Simulation summary

| crystal | symmetry | functional | enthalpy of mixing ΔH_mix from the Pmmm end members Ca2IrRhN2 and Ca2RuRhN2 [meV/atom] |
|---|---|---|---|
| Ca4RuIrRh2N4 | Fmmm | RPA@r2SCAN | -8.287 |